First-principles data

rev-vdW-DF2 run on Al(N(CH3)2)(CH3)2 adsorbed on Mo(321) (remark: this method missed its lab check on binding energies; some starts fell apart, so it may be short-lived) finished: harmonic free energy of adsorption at 10 Pa and 200 °C = -1.53 eV, harmonic free energy of adsorption at 10 Pa and 300 °C = -1.23 eV, harmonic free energy of adsorption at 10 Pa and 400 °C = -0.92 eV